Simulation summary

## BiPd<sub>3</sub>P (Imma)
r2SCAN results
Pd–P nearest-neighbor distance: 2.34 Å
Pd–Bi nearest-neighbor distance: 2.92 Å

## C<sub>10</sub>H<sub>16</sub>CdN<sub>6</sub>NiO<sub>2</sub> (C2/c)
r2SCAN+rVV10 results
formation energy: -0.15 eV/atom

## BiN3S4Cl4 (P-1)
r2SCAN+rVV10 results
C<sub>11</sub>: 30.4 GPa
C<sub>12</sub>: 6.0 GPa
C<sub>13</sub>: 11.8 GPa
C<sub>22</sub>: 25.9 GPa
C<sub>23</sub>: 9.5 GPa
C<sub>33</sub>: 26.1 GPa

## Mn<sub>2</sub>Rb<sub>3</sub>I<sub>2</sub>Cl<sub>5</sub> (I4/mmm)
r2SCAN+U+rVV10 results
m<sub>e</sub>*: 1.40 m₀

## Hf<sub>5</sub>Ba<sub>6</sub>S<sub>16</sub> (I4/mmm)
r2SCAN+rVV10 results
energy separation ΔE to the next valence band: 0.00 eV

## Al<sub>4</sub>Ga<sub>3</sub>Ag<sub>2</sub> (C2/m)
r2SCAN results
Re ε<sub>r</sub> at 633 nm wavelength: -35
dielectric loss factor ε″ at 633 nm wavelength: 26

## C<sub>6</sub>N<sub>3</sub>S<sub>2</sub>F<sub>4</sub> (C2/c)
r2SCAN+rVV10 results
C–N nearest-neighbor distance: 1.31 Å
C–F nearest-neighbor distance: 1.32 Å
first-neighbor distance r(C–C): 1.39 Å
N–S nearest-neighbor distance: 1.62 Å

## BiNi<sub>4</sub>Sc (F-43m)
r2SCAN results
Re ε<sub>r</sub> at 633 nm wavelength: -4.0
dielectric loss factor ε″ at 633 nm wavelength: 38

## Al<sub>2</sub>TlCsCl<sub>8</sub> (R-3)
r2SCAN+rVV10 results
m<sub>e</sub>*: 0.71 m₀

## PuCs<sub>2</sub>Br<sub>6</sub> (Fm-3m)
r2SCAN+U results
Br NQCC (absolute value): 71.1 MHz
highest zero-field quadrupole resonance frequency of the Br nuclei: 35.6 MHz

## Cs<sub>8</sub>As<sub>2</sub>Se (Immm)
r2SCAN+rVV10 shifted to the HSE06 gap results
n<sub>a</sub>(589 nm): 2.80
index of refraction along b at a wavelength of 589 nm: 2.62
index of refraction for c-polarized light (589 nm): 3.38

## SnIrZr<sub>6</sub> (Pm-3)
r2SCAN results
Re ε<sub>r</sub> at 633 nm wavelength: -15
dielectric loss factor ε″ at 633 nm wavelength: 30

## Sr2CeThN4 (P2/m)
r2SCAN shifted to the HSE06 gap results
refractive index at 589 nm normal to the ab plane: 2.89
n<sub>a</sub>(589 nm): 3.33
index of refraction along b at a wavelength of 589 nm: 3.39

## GaFe<sub>2</sub>Ti<sub>3</sub> (P4/mmm)
r2SCAN results
Re ε<sub>r</sub> at 633 nm wavelength: 4.3
dielectric loss factor ε″ at 633 nm wavelength: 25

## WNb<sub>2</sub>Se<sub>2</sub>S<sub>4</sub> (Cm)
HSE06 results
max. abs. magnetic moment per Nb atom (within atomic spheres): 0.48 μB

## AgCoLa<sub>3</sub> (Pnma)
r2SCAN results
⟨q<sub>Bader</sub>⟩(La): 1.00 e
⟨q<sub>Bader</sub>⟩(Co): -1.60 e
⟨q<sub>Bader</sub>⟩(Ag): -1.41 e

## GaZn<sub>7</sub>Ag<sub>3</sub> (P3m1)
r2SCAN results
bulk resistivity times mean free path along the axis where the product is largest: 12.9 ×10⁻¹⁶ Ω m²

## Sc<sub>3</sub>AsP<sub>2</sub> (Pnma)
r2SCAN results
average volume per atom: 19.4 Å³ per atom

## BiNiSb (Pmn2<sub>1</sub>)
r2SCAN results
average volume per atom: 22.5 Å³ per atom

## GaAgY (Imm2)
r2SCAN results
width of the hyperbolic region: 0.00 eV
interband ε<sub>2</sub> averaged over 800–2500 nm: 30

## Ta<sub>2</sub>HfP (Cmcm)
r2SCAN results
plasma energy ħω_p: 3.99 eV
v<sub>F</sub>,rms: 5.25 ×10⁵ m/s
product of resistivity and mean free path: 17.2 ×10⁻¹⁶ Ω m²
minimum unscreened plasma frequency: 3.78 eV
maximum plasma frequency: 4.23 eV
ρλ along the most favorable axis: 16.7 ×10⁻¹⁶ Ω m²

## Pb<sub>3</sub>BaBr<sub>4</sub>F<sub>4</sub> (P4mm)
r2SCAN results
average volume per atom: 23.1 Å³ per atom

## Ir<sub>2</sub>Nb<sub>3</sub>Se<sub>10</sub> (P-1)
r2SCAN+rVV10 results
per-atom electron population of the occupied Ir(5d) states: 7.6
iridium 5d band centre (filled states only, Fermi level at zero): -3.31 eV
per-atom electron population of the occupied Nb(4d) states: 4.0
per-atom electron population of the occupied Se(4p) states: 4.3
selenium 4p band centre (filled states only, Fermi level at zero): -3.31 eV

## C<sub>4</sub>H<sub>14</sub>Cl<sub>4</sub>HgN<sub>2</sub> (P2<sub>1</sub>/c)
r2SCAN+rVV10 results
per-atom electron population of the occupied C(2p) states: 3.0
band center ε_2p − E<sub>VBM</sub> of occupied C states: -4.89 eV
per-atom electron population of the occupied Cl(3p) states: 5.6
band center ε_3p − E<sub>VBM</sub> of occupied Cl states: -1.64 eV

## C22H28CoN2O10 (P-1)
r2SCAN+rVV10 results
per-atom electron population of the occupied N(2p) states: 3.4
band center ε_2p − E<sub>VBM</sub> of occupied N states: -5.20 eV
per-atom electron population of the occupied H(1s) states: 0.5
band center ε_1s − E<sub>VBM</sub> of occupied H states: -6.81 eV
per-atom electron population of the occupied Co(3d) states: 7.2
band center ε_3d − E<sub>VBM</sub> of occupied Co states: -1.82 eV

## Au<sub>3</sub>La<sub>2</sub>Ge (Pmm2)
r2SCAN results
shear modulus G: 26.8 GPa
modulus of elasticity: 72.7 GPa
Poisson's coefficient ν: 0.36
density ρ: 10.9 g/cm³
bulk modulus of elasticity: 77.4 GPa
universal elastic anisotropy (A<sub>U</sub>): 0.69

## SnAg<sub>6</sub>F<sub>12</sub> (R-3)
HSE06 results
calculated energy gap: 0.00 eV

## ZnAu<sub>2</sub>La<sub>5</sub> (I4/mcm)
r2SCAN results
⟨q<sub>Bader</sub>⟩(La): 1.05 e
⟨q<sub>Bader</sub>⟩(Au): -1.84 e
⟨q<sub>Bader</sub>⟩(Zn): -1.56 e

## ZnAuSrGe<sub>2</sub> (I-4m2)
r2SCAN results
Sr 4d projected DOS at the Fermi level (states/eV per Sr atom): 0.24
Au 5d projected DOS at the Fermi level (states/eV per Au atom): 0.091
Zn 3d projected DOS at the Fermi level (states/eV per Zn atom): 0.009
Ge 4s projected DOS at the Fermi level (states/eV per Ge atom): 0.029
Ge 4p projected DOS at the Fermi level (states/eV per Ge atom): 0.29

## Zr6SnBi2 (P-62m)
r2SCAN results
bulk resistivity times mean free path along the axis where the product is largest: 62.0 ×10⁻¹⁶ Ω m²

## Tl2NbOF5 (I4mm)
r2SCAN + SOC results
spin-splitting energy ΔE (VB): 0.00 meV
spin-splitting energy ΔE (CB): 10 meV
spin-splitting coefficient α for conduction electrons: 0.07 eV Å

## AlGaCu<sub>4</sub> (C2/m)
r2SCAN results
width of the hyperbolic region: 0.00 eV
interband ε<sub>2</sub> averaged over 800–2500 nm: 24